First-principles data

We ran r²SCAN+rVV10 on the band of the Si-O stretch of O bonded to Hf and Si (mixed with the Hf-O stretch of O bonded to Hf and Si; motion of the slab's own bonds; one mode per cell) at the reacting site before the step O-Hf(C5H5)(NMe2)2* → O-HfH(C5H5)(NMe2)* + MeN=CH2 (earlier: HfCp(NMe2)3 binds at O-H and loses NMe2 as HNMe2) on hydroxylated (101) face of α-cristobalite SiO2 with 4.9 OH nm⁻² present as single silanols (1.6 nm² cell) and found that its mean internuclear distance r of the bonds taking part in the stretch is 1.598 Å, its Cartesian IFC between the bonded atoms in the bond direction is 27.9 eV/Å² and its contribution of the assigned motion to the band is 59 %.

We ran rev-vdW-DF2 on the band of the C-H stretch of CH2 bonded to C and N (the highest in wavenumber of 3 such; one mode per cell) at the reacting site after the step N-H* + Hf(NEtMe)4 → N-Hf(NEtMe)3* + HNEtMe on AlN(10-10), with one NH2 on each top Al and one H on each top N (0.9 nm² cell) (remark: the product may have lower forms) and found that its mean internuclear distance r of the bonds taking part in the stretch is 1.105 Å.

When the band of the Si-H stretch of SiH bonded to three Si (one mode per cell) at the reacting site before the step Si-H* + BCl3 → Si-BCl2* + HCl on Si(100)-(2×1), with one H on each dimer atom (1.2 nm² cell) is calculated with rev-vdW-DF2, the mean internuclear distance r of the bonds taking part in the stretch is 1.505 Å.

We ran PBEsol on the band of the Si-H stretch of SiH bonded to two Cl and Si (one mode per cell) at the reacting site after the step SiH2Cl2(g) → SiHCl2* + H* (at the two atoms of one dimer (bare Si and bare Si)) on clean Si0.25Ge0.75(001)-2×1 (2.5 nm² cell) (remark: the product may have lower forms) and found that its mean internuclear distance r of the bonds taking part in the stretch is 1.496 Å.

We ran rev-vdW-DF2 on the band of the symmetric Mo-O stretch of O bonded to Mo and Zr (mixed with the skeletal bend at Zr bonded to seven O; one mode per cell) at the reacting site after the step O-H* + MoO2Cl2 → O-MoO2Cl* + HCl on hydroxylated (-111) face of monoclinic-phase ZrO2 with bridge-bonded OH at an areal density of 4.5 nm⁻² (1.3 nm² cell) (remark: the product may have lower forms) and found that its mean internuclear distance r of the bonds taking part in the stretch is 1.767 Å.

When the band of the O-H stretch of hydrogen-bonded OH bonded to two Al and Hf (one mode per cell) at the reacting site after the step O-H* + Hf(OMe)4 → O-Hf(OMe)3* + MeOH on OH-terminated α-Al2O3(0001) with 15.3 bridging OH nm⁻² (1.4 nm² cell) is calculated with PBEsol (remark: the product may have lower forms), the mean internuclear distance r of the bonds taking part in the stretch is 0.987 Å.

We ran rev-vdW-DF2 on the band of the Hf-Cl stretch of Cl bonded to Hf (one mode per cell) at the reacting site after the step HfCl4 → HfCl3* + Cl* on bare Ru(0001) surface (1.0 nm² cell) (remark: the product may have lower forms) and found that its mean internuclear distance r of the bonds taking part in the stretch is 2.336 Å.

When the band of the antisymmetric Zn-F stretch of F bonded to three Zn (mixed with the skeletal bend at Zn bonded to four F and O; skeletal bend at Zn bonded to two F and two O; 12 modes per cell) on fluorinated wurtzite ZnO(10-10), with 11.9 F per nm² (1.3 nm² cell) is calculated with rev-vdW-DF2, the mean internuclear distance r of the bonds taking part in the stretch is 2.030 Å.

When the band of the symmetric N-H stretch of weakly hydrogen-bonded NH2 bonded to Si (one mode per cell) at the reacting site after the step N-H* + SiMe2(NMe2)2 → N-SiMe(NMe2)2* + CH4 on β-Si3N4(0001) (NH2: 6.0 nm⁻², NH: 6.0 nm⁻²) (1.5 nm² cell) is calculated with rev-vdW-DF2 (remark: the product may have lower forms), the mean internuclear distance r of the bonds taking part in the stretch is 1.024 Å.

When the band of the Ge-H stretch of GeH bonded to two Ge (one mode per cell) at the reacting site after the step GeH3* → GeH* + H2(g) (at two bonded surface atoms (Ge-GeH3 and Ge-H)) on (110)-oriented germanium with hydrogen surface termination outside the reaction site (1.4 nm² cell) is calculated with PBEsol (remark: the product may have lower forms), the mean internuclear distance r of the bonds taking part in the stretch is 1.602 Å.

We ran PBEsol on the band of the As-H stretch of AsH bonded to Al and C (one mode per cell) at the reacting site after the step AsH2C(CH3)3(g) → AsHC(CH3)3* + H* (at two bonded surface atoms (bare Al and bare As)) on clean AlAs(110) (1.4 nm² cell) (remark: the product may have lower forms) and found that its mean internuclear distance r of the bonds taking part in the stretch is 1.536 Å.

We ran rev-vdW-DF2 on the band of the Si-H stretch of SiH bonded to three C (the higher in wavenumber of 2 such; 2 modes per cell) at the reacting site after the step SiH4(g) → SiH3* + H* (at two bonded surface atoms (bare Si and bare C)) on otherwise H-covered 4H-SiC(11-20) (1.1 nm² cell) (remark: the product may have lower forms) and found that its mean internuclear distance r of the bonds taking part in the stretch is 1.492 Å.